{"formula": "Lu₃TaO₇", "sg": "P1̄", "xc": "r²SCAN shifted to the HSE06 gap", "threshold energy for direct absorption of 1 per micrometer [eV]": 5.35, "calculated onset energy in excess of the band gap Eg [eV]": 0.26, "threshold energy for direct absorption of 10 per micrometer [eV]": 5.89, "coefficient of direct absorption for 589 nm light [per μm]": 0.00, "photovoltaic efficiency limit of a 0.5 μm film from direct optical transitions [%]": 0.0}
{"formula": "Rb₃La₃NpO₈", "sg": "R3̄m", "xc": "r²SCAN shifted to the HSE06 gap", "threshold energy for direct absorption of 1 per micrometer [eV]": 3.33, "calculated onset energy in excess of the band gap Eg [eV]": 0.20, "threshold energy for direct absorption of 10 per micrometer [eV]": 6.14, "coefficient of direct absorption for 589 nm light [per μm]": 0.00, "photovoltaic efficiency limit of a 0.5 μm film from direct optical transitions [%]": 1.6}
{"formula": "C₁₃H₉N₃O₂", "sg": "P2₁", "xc": "r²SCAN+rVV10 shifted to the HSE06 gap", "threshold energy for direct absorption of 1 per micrometer [eV]": 2.86, "calculated onset energy in excess of the band gap Eg [eV]": 0.12, "threshold energy for direct absorption of 10 per micrometer [eV]": 3.14, "coefficient of direct absorption for 589 nm light [per μm]": 0.00, "photovoltaic efficiency limit of a 0.5 μm film from direct optical transitions [%]": 5.7}
{"formula": "Sm₃Si₆N₁₁", "sg": "P4bm", "xc": "r²SCAN shifted to the HSE06 gap", "remark": "4f levels left out", "threshold energy for direct absorption of 1 per micrometer [eV]": 4.62, "calculated onset energy in excess of the band gap Eg [eV]": 0.43, "threshold energy for direct absorption of 10 per micrometer [eV]": 4.81, "coefficient of direct absorption for 589 nm light [per μm]": 0.00, "photovoltaic efficiency limit of a 0.5 μm film from direct optical transitions [%]": 0.0}